Computed values

Nb$_{3}$O$_{7}$F (space group Cmm2, orthorhombic)
functional: r²SCAN with independent particles and HSE06's gap
high-frequency dielectric constant ε$_{∞}$ in the independent-particle approximation: 4.42
Abbe number (ν$_{d}$): 21.1
variation of the optical absorption onset with polarisation: 0.11 eV
linear absorption coefficient at a wavelength of 589 nm: 0.00 per μm

CsCdSb (space group P6$_{3}$/mmc, hexagonal)
functional: r²SCAN+rVV10 with independent particles and r²SCAN+rVV10's gap
high-frequency dielectric constant ε$_{∞}$ in the independent-particle approximation: 11.53
variation of the optical absorption onset with polarisation: 1.37 eV

MgTeCl$_{6}$ (space group P$\bar{3}$1c, trigonal)
functional: r²SCAN+rVV10 with independent particles and G0W0's gap
high-frequency dielectric constant ε$_{∞}$ in the independent-particle approximation: 3.96
Abbe number (ν$_{d}$): 20.7
variation of the optical absorption onset with polarisation: 0.00 eV
photovoltaic efficiency limit for an absorber thickness of 500 nm: 0.0 %

NaCuSe (space group P6$_{3}$/mmc, hexagonal)
functional: r²SCAN+rVV10 with independent particles and HSE06's gap
high-frequency dielectric constant ε$_{∞}$ in the independent-particle approximation: 6.70
variation of the optical absorption onset with polarisation: 2.66 eV
photovoltaic efficiency limit for an absorber thickness of 500 nm: 32.7 %
linear absorption coefficient at a wavelength of 589 nm: 7.11 per μm

AgMoO$_{2}$(AsO$_{4}$) (space group P2$_{1}$2$_{1}$2$_{1}$, orthorhombic)
functional: r²SCAN with independent particles and HSE06's gap
high-frequency dielectric constant ε$_{∞}$ in the independent-particle approximation: 4.35
Abbe number (ν$_{d}$): 13.0
variation of the optical absorption onset with polarisation: 0.11 eV
photovoltaic efficiency limit for an absorber thickness of 500 nm: 3.9 %
linear absorption coefficient at a wavelength of 589 nm: 0.00 per μm

Ca$_{2}$ZnMoN$_{4}$ (space group I$\bar{4}$, tetragonal)
functional: r²SCAN with independent particles and HSE06's gap
high-frequency dielectric constant ε$_{∞}$ in the independent-particle approximation: 5.78
Abbe number (ν$_{d}$): 14.6
variation of the optical absorption onset with polarisation: 0.04 eV
photovoltaic efficiency limit for an absorber thickness of 500 nm: 0.3 %
linear absorption coefficient at a wavelength of 589 nm: 0.00 per μm

hexagonal Na$_{3}$Sb (space group P6$_{3}$/mmc, hexagonal)
functional: r²SCAN with independent particles and r²SCAN's gap
high-frequency dielectric constant ε$_{∞}$ in the independent-particle approximation: 7.58
variation of the optical absorption onset with polarisation: 0.23 eV

K$_{2}$Ti$_{2}$O$_{5}$ (space group C2/m, monoclinic)
functional: r²SCAN with independent particles and HSE06's gap
high-frequency dielectric constant ε$_{∞}$ in the independent-particle approximation: 3.34
Abbe number (ν$_{d}$): 32.5
variation of the optical absorption onset with polarisation: 0.59 eV
photovoltaic efficiency limit for an absorber thickness of 500 nm: 0.0 %
linear absorption coefficient at a wavelength of 589 nm: 0.00 per μm

beta-InCl, gap: HSE06, wavelength: 589, thickness: 500
functional: r²SCAN+rVV10 with independent particles and HSE06's gap
high-frequency dielectric constant ε$_{∞}$ in the independent-particle approximation: 5.08

Na$_{2}$ZnS$_{2}$ (space group Ibam, orthorhombic)
functional: r²SCAN+rVV10 with independent particles and HSE06's gap
high-frequency dielectric constant ε$_{∞}$ in the independent-particle approximation: 4.18
Abbe number (ν$_{d}$): 18.9
variation of the optical absorption onset with polarisation: 0.13 eV
photovoltaic efficiency limit for an absorber thickness of 500 nm: 0.6 %
linear absorption coefficient at a wavelength of 589 nm: 0.00 per μm

SbIF$_{2}$ (space group Cm, monoclinic)
functional: an independent-particle absorption spectrum (r²SCAN, shifted to HSE06's gap)
high-frequency dielectric constant ε$_{∞}$ in the independent-particle approximation: 4.04
Abbe number (ν$_{d}$): 14.1
calculated optical absorption edge minus bandgap: 0.25 eV

InOBr (space group Pmmn, orthorhombic)
functional: r²SCAN+rVV10 with independent particles and HSE06's gap
high-frequency dielectric constant ε$_{∞}$ in the independent-particle approximation: 3.87
Abbe number (ν$_{d}$): 23.3
variation of the optical absorption onset with polarisation: 0.27 eV
photovoltaic efficiency limit for an absorber thickness of 500 nm: 0.9 %
linear absorption coefficient at a wavelength of 589 nm: 0.00 per μm

In2TeSe2 (space group I41md)
functional: r²SCAN+rVV10 with independent particles and r²SCAN+rVV10's gap
high-frequency dielectric constant ε$_{∞}$ in the independent-particle approximation: 6.78
variation of the optical absorption onset with polarisation: 0.50 eV

InGa$_{3}$SeS$_{3}$ (space group P3m1, trigonal), gap: own, wavelength: 589, thickness: 500
functional: r²SCAN with independent particles and vdW-DF-cx's gap
high-frequency dielectric constant ε$_{∞}$ in the independent-particle approximation: 7.78

Cd$_{3}$Ga$_{4}$MoO$_{12}$ (space group Ia$\bar{3}$, cubic)
functional: r²SCAN with independent particles and HSE06's gap
high-frequency dielectric constant ε$_{∞}$ in the independent-particle approximation: 4.79
Abbe number (ν$_{d}$): 10.3
variation of the optical absorption onset with polarisation: 0.00 eV
photovoltaic efficiency limit for an absorber thickness of 500 nm: 4.7 %
linear absorption coefficient at a wavelength of 589 nm: 0.00 per μm

Ba$_{3}$NbAs$_{3}$Se (space group Pnma, orthorhombic)
functional: r²SCAN+rVV10 with independent particles and HSE06's gap
high-frequency dielectric constant ε$_{∞}$ in the independent-particle approximation: 9.12
variation of the optical absorption onset with polarisation: 0.08 eV
linear absorption coefficient at a wavelength of 589 nm: 13.61 per μm

SrGeTeS (space group Pmn2$_{1}$, orthorhombic)
functional: an independent-particle absorption spectrum (r²SCAN, shifted to HSE06's gap)
high-frequency dielectric constant ε$_{∞}$ in the independent-particle approximation: 13.90
IPA birefringence Δn(0) in the static limit: 1.167
long-wavelength refractive index (IPA): 3.73
variation of the optical absorption onset with polarisation: 0.32 eV
calculated optical absorption edge minus bandgap: 0.03 eV

NbSeCl (space group R3m, rhombohedral), gap: own, wavelength: 589, thickness: 500
functional: r²SCAN with independent particles and r²SCAN's gap
high-frequency dielectric constant ε$_{∞}$ in the independent-particle approximation: 10.97

CrVO4-type TiPO4 (space group Cmcm)
functional: an independent-particle absorption spectrum (r²SCAN+rVV10, shifted to HSE06's gap)
high-frequency dielectric constant ε$_{∞}$ in the independent-particle approximation: 3.36
IPA birefringence Δn(0) in the static limit: 0.115
long-wavelength refractive index (IPA): 1.83
Abbe number (ν$_{d}$): 28.5
calculated optical absorption edge minus bandgap: 0.17 eV

BaCuScSeS$_{2}$ (space group Cmcm, orthorhombic)
functional: an independent-particle absorption spectrum (r²SCAN, shifted to HSE06's gap)
high-frequency dielectric constant ε$_{∞}$ in the independent-particle approximation: 6.66
IPA birefringence Δn(0) in the static limit: 0.171
long-wavelength refractive index (IPA): 2.58
variation of the optical absorption onset with polarisation: 0.80 eV
calculated optical absorption edge minus bandgap: 0.76 eV

α-SnO (space group P4/nmm, tetragonal)
functional: r²SCAN with independent particles and optB86b-vdW's gap
high-frequency dielectric constant ε$_{∞}$ in the independent-particle approximation: 7.80
variation of the optical absorption onset with polarisation: 0.10 eV

NbS$_{2}$Cl$_{2}$ (space group C2/m, monoclinic)
functional: r²SCAN+rVV10 with independent particles and HSE06's gap
high-frequency dielectric constant ε$_{∞}$ in the independent-particle approximation: 5.90
variation of the optical absorption onset with polarisation: 0.74 eV
photovoltaic efficiency limit for an absorber thickness of 500 nm: 8.1 %
linear absorption coefficient at a wavelength of 589 nm: 0.00 per μm

CdAs$_{2}$O$_{6}$ (space group P$\bar{3}$1m, trigonal)
functional: r²SCAN with independent particles and HSE06's gap
high-frequency dielectric constant ε$_{∞}$ in the independent-particle approximation: 3.60
Abbe number (ν$_{d}$): 45.8
variation of the optical absorption onset with polarisation: 0.23 eV
linear absorption coefficient at a wavelength of 589 nm: 0.00 per μm

NbTeI (space group R3m, rhombohedral), gap: G0W0, wavelength: 1064, thickness: 500
functional: r²SCAN+rVV10 with independent particles and G0W0's gap
high-frequency dielectric constant ε$_{∞}$ in the independent-particle approximation: 13.94

NaBaP (space group P4/nmm, tetragonal)
functional: r²SCAN+rVV10 with independent particles and HSE06's gap
high-frequency dielectric constant ε$_{∞}$ in the independent-particle approximation: 7.55
variation of the optical absorption onset with polarisation: 0.91 eV
linear absorption coefficient at a wavelength of 589 nm: 4.02 per μm

CdAlSbS (space group R3m, rhombohedral)
functional: r²SCAN+rVV10 with independent particles and HSE06's gap
high-frequency dielectric constant ε$_{∞}$ in the independent-particle approximation: 7.37
variation of the optical absorption onset with polarisation: 0.50 eV
photovoltaic efficiency limit for an absorber thickness of 500 nm: 16.0 %
linear absorption coefficient at a wavelength of 589 nm: 1.37 per μm

tetragonal Cs2OsWO8 (space group I-42m), gap: HSE06, wavelength: 589, thickness: 500
functional: r²SCAN with independent particles and HSE06's gap
high-frequency dielectric constant ε$_{∞}$ in the independent-particle approximation: 3.56

TlNbWO$_{6}$ (space group Ima2, orthorhombic), gap: HSE06, wavelength: 589, thickness: 500
functional: r²SCAN with independent particles and HSE06's gap
high-frequency dielectric constant ε$_{∞}$ in the independent-particle approximation: 4.82

RbTe (space group Pbam)
functional: an independent-particle absorption spectrum (r²SCAN, shifted to HSE06's gap)
high-frequency dielectric constant ε$_{∞}$ in the independent-particle approximation: 5.35
variation of the optical absorption onset with polarisation: 1.08 eV
calculated optical absorption edge minus bandgap: 0.59 eV

Mo$_{3}$Se$_{2}$S$_{4}$ (space group Cmcm, orthorhombic)
functional: r²SCAN+rVV10 with independent particles and HSE06's gap
high-frequency dielectric constant ε$_{∞}$ in the independent-particle approximation: 12.11
variation of the optical absorption onset with polarisation: 0.70 eV
photovoltaic efficiency limit for an absorber thickness of 500 nm: 13.2 %
linear absorption coefficient at a wavelength of 589 nm: 3.73 per μm

KSr$_{2}$Ca$_{2}$Ta$_{3}$S$_{12}$ (space group I$\bar{4}$2d, tetragonal)
functional: r²SCAN with independent particles and HSE06's gap
high-frequency dielectric constant ε$_{∞}$ in the independent-particle approximation: 4.68
Abbe number (ν$_{d}$): 11.4
variation of the optical absorption onset with polarisation: 0.10 eV
linear absorption coefficient at a wavelength of 589 nm: 0.00 per μm

Sn3GeTeS3 (space group Pmn21)
functional: an independent-particle absorption spectrum (r²SCAN, shifted to HSE06's gap)
high-frequency dielectric constant ε$_{∞}$ in the independent-particle approximation: 12.07
IPA birefringence Δn(0) in the static limit: 0.221
long-wavelength refractive index (IPA): 3.47
variation of the optical absorption onset with polarisation: 0.37 eV
calculated optical absorption edge minus bandgap: 0.33 eV